Computed values

## isolated In adatom on clean m-ZrO2(-111)
transition-state theory on HSE06//r²SCAN+rVV10 with r²SCAN+rVV10's prefactor results
remark: the same calculation in r2SCAN+rVV10 missed its lab check on barriers
rate per path of hopping in the second easiest direction (25 °C): 1.9e+07 s⁻¹
rate per path of hopping in the second easiest direction (100 °C): 2.2e+08 s⁻¹
rate per path of hopping in the second easiest direction (250 °C): 3.6e+09 s⁻¹
rate per path of hopping in the second easiest direction (400 °C): 1.7e+10 s⁻¹

## a single C adatom on Al(110)
transition-state theory on PBEsol results
remark: the same calculation in r2SCAN+rVV10 missed its lab check on barriers; the prefactor is assumed, and may be tenfold off
rate per path of hopping in the second easiest direction (25 °C): 3.0 s⁻¹
rate per path of hopping in the second easiest direction (100 °C): 1100 s⁻¹
rate per path of hopping in the second easiest direction (250 °C): 1e+06 s⁻¹
rate per path of hopping in the second easiest direction (400 °C): 4.9e+07 s⁻¹

## a single Y adatom on bare AlN(10-10)
transition-state theory on PBEsol with r²SCAN+rVV10's prefactor results
remark: the same calculation in r2SCAN+rVV10 missed its lab check on barriers
rate per path of hopping in the second easiest direction (25 °C): 8.3e-35 s⁻¹
rate per path of hopping in the second easiest direction (100 °C): 2.5e-25 s⁻¹
rate per path of hopping in the second easiest direction (250 °C): 1.6e-14 s⁻¹
rate per path of hopping in the second easiest direction (400 °C): 1.5e-08 s⁻¹

## a single Sb adatom on Cu(110)
transition-state theory on PBEsol with r²SCAN+rVV10's prefactor results
remark: the same calculation in r2SCAN+rVV10 missed its lab check on barriers
rate per path of hopping in the second easiest direction (25 °C): 2.3e-14 s⁻¹
rate per path of hopping in the second easiest direction (100 °C): 3.8e-09 s⁻¹
rate per path of hopping in the second easiest direction (250 °C): 0.0034 s⁻¹
rate per path of hopping in the second easiest direction (400 °C): 6.7 s⁻¹